DFT results

formula & case & method & remark & BH [GPa] & shear modulus (Voigt–Reuss–Hill average) [GPa] \\
\hline
cation-codoped polar orthorhombic ZrO2 containing Sr (3.12% of cation sites) and Ta (6.25% of cation sites) & stress-free, one quasi-random Zr29Ta2SrO64 cell & r2SCAN & not checked against measurements & 195 & 102 \\
monoclinic (P21/c) ZrO2 with Y on 12.5% of the cation sites and compensating vacancies on 3.12% of the O sites, with the dopants filling adjacent cation planes in turn, normal to the polar phase's c axis & stress-free, Zr28Y4O62 cell & r2SCAN+rVV10 & not checked against measurements & 185 & 85 \\